Task: estimate the r2SCAN result for CoRuAg3Cu3 (P2/m) (remark: doubtful).
Answer: energy of mixing from Co2Ag3Cu3 and Ru2Ag3Cu3 in the R-3m structure -9.694 meV/atom

Q: What does r2SCAN give for Co$_3$RuAg$_6$Cu$_6$ (#6) (remark: doubtful)?
A: The energy of mixing from Co2Ag3Cu3 and Ru2Ag3Cu3 in the R-3m structure is -3.777 meV/atom.